Calculated properties

Crystal; Symmetry; System; Functional; Remark; Result
ZnSe; -; (V_Zn–V_Se) defect complex, lowest-energy configuration for each charge state; HSE06 hybrid DFT; not checked against measurements; "relaxation volume (charge +1, Fermi level at the valence band top) 8.4 Å³; relaxation volume (charge +1, Fermi level at the conduction band bottom) 20.0 Å³; slope of the formation energy with tensile biaxial strain in the (001) plane (charge +1, Fermi level at the valence band top, minimum over orientations) -51 meV/%; slope of the formation energy with tensile biaxial strain in the (001) plane (charge +1, Fermi level at the valence band top, maximum over orientations) -16 meV/%; slope of the formation energy with tensile strain under uniaxial stress along [110] (charge +1, Fermi level at the valence band top, minimum over orientations) -38 meV/%; slope of the formation energy with tensile strain under uniaxial stress along [110] (charge +1, Fermi level at the valence band top, maximum over orientations) -1 meV/%"
antipolar orthorhombic (Pbca) ZrO2 with Mg on 3.12% of the cation sites and Ta on 6.25% of the cation sites; -; stress-free, one quasi-random Zr29Ta2MgO64 cell; HSE06 on r2SCAN+rVV10 geometries; not checked against measurements; "highest filled level relative to the polar Pca21 phase's (aligned at the anions) -0.07 eV; lowest empty level relative to the polar Pca21 phase's (aligned at the anions) -0.12 eV"
reaction AlH(CH3)2* → AlH(CH3)* + CH3* on Al-terminated γ-TiAl(110) precovered with 8.8 Cl per nm²; -; in-plane cell area 1.37 nm²; harmonic transition-state theory on RPBE//rev-vdW-DF2; "the surface itself rearranges; the layer rearranges into a lower form than its reference; it may split as it lands; the layer has a lower arrangement that the search missed; counts from the reactant's rearranged layer; the top may be too high, as its layer is in a higher form than the reactant's; the search may have missed a lower arrangement of the layer; may include a further rebuilding of the surface; the layer is metastable"; "log10 of the forward rate constant in s⁻¹ (200 °C) -2.0; log10 of the forward rate constant in s⁻¹ (300 °C) 0.3; log10 of the forward rate constant in s⁻¹ (400 °C) 1.9"
a-Al₂O₃ (7.2 OH/nm²); -; "surface Al atom (bonded to 5 O, and to O of the adsorbate; 1.9 Å below the adsorbate-free surface's top heavy atom) beside intact adsorbed Si(OEt)4, surface concentration Γ = 0.45 nm⁻²"; HSE06 ΔSCF on r2SCAN+rVV10 geometries; "its lab check passed, but had no case like this; one small patch, and a learned potential made the glass; the surface is metastable, as it has a lower form; its calibration, in a metal, may not carry over"; core-level Al 2p3/2 binding energy (from the vacuum level of the adsorbate-free surface, calibrated to one measured line) 79.93 eV
V2N; P-31m; Ca migration by the vacancy mechanism, on V's site, paired with a vacancy of V; PBEsol on r2SCAN geometries; "not checked against measurements; activation energies built on it missed their lab check"; "migration barrier (in all three dimensions) 3.59 eV; top of the highest hop in which the guest moves (above the lowest guest-vacancy pair) 3.43 eV"
baddeleyite (ZrO₂); -; (V_O–Ga_Zr) defect complex, charge +2, spin 1/2, on the O site with 3 Zr at a mean 2.09 Å, about C1 symmetry, nucleus: Zr with 6 O at 2.02 to 2.20 Å, 2.18 Å from the atom with the most spin; HSE06 hybrid DFT; "the isotropic part is numerically unsure by about 3 MHz; the isotropic part lacks core polarization"; isotropic ⁹¹Zr hyperfine coupling a 13.6 MHz
MgCp2 adsorbed on fluorinated wurtzite ZnO(10-10), with 11.9 F per nm²; -; coverage 0.75 per nm², reacted: split into MgC5H5 (on F and O) and C5H5 (on Zn), 5 Mg-C bonds opened; RPBE-D3//r2SCAN+rVV10; "not checked against measurements; the surface is metastable, as it has a lower form; other products may be lower"; reactive adsorption energy from the gas (negative if exothermic) -2.09 eV
ZrB₂; P6/mmm; structure type AlB₂, tensile axis ∥ [101̄0], other σij = 0; DFT (PBEsol); -; "true tensile stress (at 12.5% tensile strain) 33.9 GPa; true tensile stress (at 15% tensile strain) 33.0 GPa"
amorphous indium gallium zinc oxide with an atomic ratio of In:Ga:Zn = 2:3:1; -; "O atom (neighbours Ga at 1.93 Å (which has 5 O), Zn at 1.98 Å (4 O), In at 2.14 Å (6 O); 3.54 Å from the defect) at an O vacancy with one H 2.0 Å away (charge -1; as H on metal; the missing O was bonded to 1 In and 2 Ga; the metals nearest to the vacant site are In at 1.5 Å, Ga at 2.0 Å, Ga at 2.6 Å, Zn at 3.3 Å and Ga at 3.4 Å)"; LAK ΔSCF on r2SCAN geometries; "not checked against measurements; a learned potential made the glass; it may ionize in a larger cell; metals trap two of the electrons, and in HSE06 such forms are almost never as stable as charge +1; without the cell's charged background, about 0.2 eV higher per unit of positive charge"; core-level O 1s binding-energy shift (relative to its element's mean in the defect-free film) -0.23 eV
β-SiC; -; (C_Si–C_Si) defect complex, 3C polytype, charge +1, Cs symmetry, local vibrational mode: the highest of 5; PBEsol at r2SCAN's lattice; may lie within the host's longitudinal optical band; harmonic wavenumber 994 cm-1
the gas-phase protolysis Ti(CH3)Cl3 + (CH3)3CNH2 → Ti((CH3)3CNH)Cl3 + CH4; -; -; ωB97X-D3(BJ); -; "reaction entropy at 298 K and 1 bar -30.6 J/(mol K); zero-point contribution to the reaction enthalpy -1.7 kJ/mol"
RuSi; Pm3̄m; Mo diffusion via vacancies, Si sublattice, paired with V_Si, rich limits at the elemental references or the onset of spontaneous vacancy formation, other compounds not considered; r2SCAN meta-GGA; "this method missed its lab check; an upper bound; diffusion in real samples may be far faster"; "activation energy of diffusion with equilibrium vacancies (Ru-rich) 3.08 eV; activation energy of diffusion with equilibrium vacancies (Si-rich) 3.36 eV"